Computed values

vacuum-separated ZrO2 (101) slab containing 6 cation planes and constructed from the tetragonal structure (space group P42/nmc), indexed on a 3.6 × 3.6 × 5.2 Å cell, with 2 H2O taken up on each face, doped with 2 Gd for Zr and 1 O vacancy per 45 Å² cell, dopants in the outermost cation layer; r2SCAN+rVV10 (remark: not checked against measurements; sensitive to the arrangement of H); vacuum-level step change ΔΔE_vac (doped minus undoped, dopant side minus opposite side): -1.23 eV
a free-standing (010) film of 6 cation layers cut from polar orthorhombic (Pca21) HfO2, polar axis c, 2×1 cell, bare, doped with 2 Al for Hf and 1 O vacancy per 53 Å² cell, dopants in the middle layers; LDA on r2SCAN+rVV10 geometries (remark: not checked against measurements; the doped film is only metastable; its sign can depend on which middle layer the dopants took); doping-induced change in the work function difference between faces (initially higher vacuum-level face minus initially lower): 0.23 eV
isolated slab with 6 metal-atom layers built from bulk ferroelectric Pca21 ZrO2 in the (001) orientation, polar axis c, 1×2 cell, with 2 × (OH⁻ added on the positive face and H⁺ added on the negative face), doped with 1 Ta for Zr and 1 N for O per 53 Å² cell, dopants in the outermost cation layer at the polarization's negative face; LDA on r2SCAN+rVV10 geometries (remark: not checked against measurements; sensitive to the arrangement of H); vacuum-level step change ΔΔE_vac (doped minus undoped, positive minus negative side of the polarisation): -1.12 eV
a free-standing (-111) film of 6 cation layers cut from monoclinic (P21/c) ZrO2, with 2 H2O taken up on each face, doped with 2 La for Zr and 1 O vacancy per 44 Å² cell, dopants in the second cation layer; r2SCAN on r2SCAN+rVV10 geometries (remark: not checked against measurements; sensitive to the arrangement of H); vacuum-level step change ΔΔE_vac (doped minus undoped, dopant side minus opposite side): -0.42 eV